DFT results

Crystal; Case; Functional; Remark; Result
Ru (0001), bare; "reaction [C4H11O3P]* + Ru(tmm)(CO)3 → [C4H11O3P]Ru(tmm)(CO)2* + CO (Ru(tmm)(CO)3 = tricarbonyl(trimethylenemethane)ruthenium) at a full inhibitor layer of butylphosphonic acid (bound by BuPO3H2 → PC4H10O3* + ½ H2; 5.7 per nm²), 1.57 nm² slab cell, gas phase at 10 Pa"; transition-state theory on rev-vdW-DF2//r2SCAN+rVV10; "not checked against measurements; from a constrained structure, not a true saddle; the final products' energy is unknown; the reference layer relaxed to a lower form; with estimated vibrations"; "log10(r_net / s⁻¹) per site at 150 °C, competing reactions neglected -76.5; log10(r_net / s⁻¹) per site at 250 °C, competing reactions neglected -62.2; log10(r_net / s⁻¹) per site at 350 °C, competing reactions neglected -52.3"
alpha-cristobalite SiO2(101) with 4.9 surface hydroxyls per nm² present as single silanols; "reaction O-[C3H9Si]* + MoO2Cl2 → O-MoOCl2(O[C3H9Si])* at a full inhibitor layer of (dimethylamino)trimethylsilane (bound by SiMe3(NMe2) + H* → SiC3H9* + C2H7N; 2.5 per nm²), 1.63 nm² slab cell, gas phase at 10 Pa"; transition-state theory on HSE06-D3(BJ)//r2SCAN+rVV10; "not checked against measurements; the product can fall back, so it assumes a further step that takes 1 s; with estimated vibrations"; "log10(r_net / s⁻¹) per site at 250 °C, competing reactions neglected -16.2; log10(r_net / s⁻¹) per site at 400 °C, competing reactions neglected -13.0; log10(r_net / s⁻¹) per site at 550 °C, competing reactions neglected -11.7"
pristine amorphous Al2O3; reaction aniline → NHPh* + H* (by N-H scission), 1.11 nm² slab cell, gas phase at 10 Pa; transition-state theory on ωB97M-V//r2SCAN+rVV10; "r2SCAN+rVV10 missed its lab check on sticking probabilities; one patch of a glass that a learned potential made; the product can fall back, so it assumes a further step that takes 1 s"; "log10(r_net / s⁻¹) per site at 150 °C, competing reactions neglected 0.2; log10(r_net / s⁻¹) per site at 250 °C, competing reactions neglected 0.3; log10(r_net / s⁻¹) per site at 350 °C, competing reactions neglected 0.2; log10(r_net / s⁻¹) per site at 450 °C, competing reactions neglected -1.2"
a-TiO2 (4.1 OH/nm²); "reaction O-H* + MoO2Cl2 → O-MoO2Cl* + HCl at a full inhibitor layer of ethanol (bound by EtOH + OH* → C2H5O* + H2O; 4.1 per nm²), less one molecule per cell,, 1.46 nm² slab cell, gas phase at 10 Pa"; transition-state theory on rev-vdW-DF2//r2SCAN+rVV10; "not checked against measurements; from a constrained structure, not a true saddle; one patch of a glass that a learned potential made; the products lie above the transition state; with estimated vibrations"; "log10(r_net / s⁻¹) per site at 250 °C, competing reactions neglected -1.0; log10(r_net / s⁻¹) per site at 400 °C, competing reactions neglected -0.5; log10(r_net / s⁻¹) per site at 550 °C, competing reactions neglected -0.4"
W (110), bare; "reaction [C4H7O]* + HfCp2Me2 → Me* + [C4H7O]Hf(C5H5)2Me* (HfCp2Me2 = bis(cyclopentadienyl)dimethylhafnium) at a full inhibitor layer of butanal (bound by butanal → C4H7O* + ½ H2; 4.0 per nm²), less one molecule per cell,, 1.48 nm² slab cell, gas phase at 10 Pa"; transition-state theory on rev-vdW-DF2//r2SCAN+rVV10; "not checked against measurements; the product can fall back, so it assumes a further step that takes 1 s; with estimated vibrations"; "log10(r_net / s⁻¹) per site at 150 °C, competing reactions neglected -6.3; log10(r_net / s⁻¹) per site at 250 °C, competing reactions neglected -5.8; log10(r_net / s⁻¹) per site at 350 °C, competing reactions neglected -6.4"
a-HfO2 (6.7 OH/nm²); "reaction O-H* + Ru(EtCp)2 → O-Ru(EtCp)* + EtCpH (Ru(EtCp)2 = bis(ethylcyclopentadienyl)ruthenium) at a full inhibitor layer of butanethiol (bound by BuSH + OH* → C4H9S* + H2O; 3.3 per nm²), 1.19 nm² slab cell, gas phase at 10 Pa"; transition-state theory on HSE06-D3(BJ)//r2SCAN+rVV10; "not checked against measurements; from a constrained structure, not a true saddle; one patch of a glass that a learned potential made; the separated products may be too high; with estimated vibrations"; "log10(r_net / s⁻¹) per site at 150 °C, competing reactions neglected -15.1; log10(r_net / s⁻¹) per site at 250 °C, competing reactions neglected -12.5; log10(r_net / s⁻¹) per site at 350 °C, competing reactions neglected -10.8"
Cu (111), bare; "reaction HfCp(NMe2)3 → Hf(C5H5)(NMe2)2* + NMe2* (HfCp(NMe2)3 = (cyclopentadienyl)tris(dimethylamido)hafnium) at a full inhibitor layer of iodoethane (bound by EtI → C2H5* + I*; 2.7 per nm²), 1.48 nm² slab cell, gas phase at 10 Pa"; transition-state theory on optB88-vdW//r2SCAN+rVV10; "not checked against measurements; a structure isn't fully relaxed; from a constrained structure, not a true saddle; the final products' energy is unknown; the inhibitors move aside, over an unknown barrier; with estimated vibrations"; "log10(r_net / s⁻¹) per site at 150 °C, competing reactions neglected -18.9; log10(r_net / s⁻¹) per site at 250 °C, competing reactions neglected -16.3; log10(r_net / s⁻¹) per site at 350 °C, competing reactions neglected -14.6"
Si(100)-(2×1), with one H on each dimer atom; "reaction [C4H9O3P]H* + Ru(EtCp)2 → [C4H9O3P]Ru(EtCp)* + EtCpH (Ru(EtCp)2 = bis(ethylcyclopentadienyl)ruthenium) at a full inhibitor layer of butylphosphonic acid (bound by BuPO3H2 + H* → PC4H10O3* + H2; 5.1 per nm²), less one molecule per cell,, 1.18 nm² cell, gas at 10 Pa"; transition-state theory on HSE06-D3(BJ)//r2SCAN+rVV10; "not checked against measurements; a higher saddle may lie on the way; with estimated vibrations"; "log10(r_net / s⁻¹) per site at 150 °C, competing reactions neglected -47.2; log10(r_net / s⁻¹) per site at 250 °C, competing reactions neglected -38.8; log10(r_net / s⁻¹) per site at 350 °C, competing reactions neglected -33.1"
amorphous Ta2O5 with 4.7 OH per nm²; reaction O-H* + MoO2(acac)2 → O-MoO(OH)(acac)2* (MoO2(acac)2 = bis(acetylacetonato)dioxomolybdenum), 1.27 nm² cell, gas at 10 Pa; transition-state theory on r2SCAN+rVV10; "this method missed its lab check on sticking probabilities; one patch of a glass that a learned potential made; the product can fall back, so it assumes a further step that takes 1 s; the slab has a lower form; with estimated vibrations"; "log10(r_net / s⁻¹) per site at 150 °C, competing reactions neglected -10.8; log10(r_net / s⁻¹) per site at 250 °C, competing reactions neglected -8.9; log10(r_net / s⁻¹) per site at 350 °C, competing reactions neglected -10.0; log10(r_net / s⁻¹) per site at 450 °C, competing reactions neglected -11.1"
a-Si3N4 with 4.3 NH2/nm² and 4.3 NH/nm²; "reaction [C4H7O2]* + Ru(tmm)(CO)3 → [C4H7O2]Ru(tmm)(CO)2* + CO (Ru(tmm)(CO)3 = tricarbonyl(trimethylenemethane)ruthenium) at a full inhibitor layer of butanoic acid (bound by nPrCOOH + NH2* → C4H7O2* + NH3; 4.3 per nm²), 1.16 nm² slab cell, gas phase at 10 Pa"; transition-state theory on rev-vdW-DF2//r2SCAN+rVV10; "not checked against measurements; its edge-sharing tetrahedra may be unusually reactive; one patch of a glass that a learned potential made; the slab has a lower form; with estimated vibrations"; "log10(r_net / s⁻¹) per site at 150 °C, competing reactions neglected -23.4; log10(r_net / s⁻¹) per site at 250 °C, competing reactions neglected -19.0; log10(r_net / s⁻¹) per site at 350 °C, competing reactions neglected -16.0"
Mo(110), with half a layer of O in threefold hollows (2×1); reaction aniline → NHPh* + H* (by N-H scission, with the H going to the surface's O), 1.12 nm² cell, gas at 10 Pa; transition-state theory on r2SCAN+rVV10; "this method missed its lab check on sticking probabilities; the product can fall back, so it assumes a further step that takes 1 s; with estimated vibrations"; "log10(r_net / s⁻¹) per site at 150 °C, competing reactions neglected -4.0; log10(r_net / s⁻¹) per site at 250 °C, competing reactions neglected -4.9; log10(r_net / s⁻¹) per site at 350 °C, competing reactions neglected -6.4; log10(r_net / s⁻¹) per site at 450 °C, competing reactions neglected -7.5"
hydroxylated monoclinic ZrO2(-111), with 4.5 bridging OH per nm²; reaction Mo(CO)6 → MoC6O6* (in which its C bonds to the surface's O), 1.33 nm² cell, gas at 10 Pa; transition-state theory on r2SCAN+rVV10; "this method missed its lab check on sticking probabilities; the product can fall back, so it assumes a further step that takes 1 s; with estimated vibrations"; "log10(r_net / s⁻¹) per site at 150 °C, competing reactions neglected -6.3; log10(r_net / s⁻¹) per site at 250 °C, competing reactions neglected -7.7; log10(r_net / s⁻¹) per site at 350 °C, competing reactions neglected -8.6; log10(r_net / s⁻¹) per site at 450 °C, competing reactions neglected -9.3"
clean TiN(100) surface; reaction ZrCl4 → ZrCl3* + Cl*, 1.16 nm² slab cell, gas phase at 10 Pa; transition-state theory on rev-vdW-DF2//r2SCAN+rVV10; "this method missed its lab check on sticking probabilities; the product can fall back, so it assumes a further step that takes 1 s"; "log10(r_net / s⁻¹) per site at 150 °C, competing reactions neglected -14.8; log10(r_net / s⁻¹) per site at 250 °C, competing reactions neglected -11.8; log10(r_net / s⁻¹) per site at 350 °C, competing reactions neglected -9.7; log10(r_net / s⁻¹) per site at 450 °C, competing reactions neglected -8.2"